According to HSE06+D3(BJ), NdOI (space group P4/nmm) (remark: doubtful) has a conduction-band effective mass of 7.56 m0.
At the LAK level, cesium orthovanadate (Cs3VO4) (space group Imm2) (keeping the Cs3TaO4 lattice) shows a conduction-band effective mass of 0.64 m0.
According to DFT (PBEsol), Cd2BiPO6 (space group Cmc21) has a conduction-band effective mass of 1.00 m0.
According to r2SCAN meta-GGA, Cd2Be3Se5 (cadmium beryllium selenide) (space group I-4m2) has a conduction-band effective mass of 0.18 m0.
At the rev-vdW-DF2 level, PbS (space group Cmcm) (at 6 GPa) shows a conduction-band effective mass of 0.14 m0. Experimentally, PbS (halite, Fm-3m) at ambient pressure has an electron mass of 0.16 m_e (density-of-states).
At the vdW-DF3-opt2 level, Ag3NbSeTe3 (space group R3m) shows a conduction-band effective mass of 1.02 m0.
At the SOGGA11 level, ordered InAs0.125P0.375Sb0.5 (space group C2) (remark: doubtful: the gap is so narrow that the bands may be inverted) shows a conduction-band effective mass of 0.02 m0.
According to optB88-vdW, NiPtO4 (nickel platinum oxide) (space group P-3m1) (uniaxial strain ∥ [0001]: -3%, transverse dimensions constant) (remark: doubtful: the gap is so narrow that the bands may be inverted) has a conduction-band effective mass of 1.19 m0.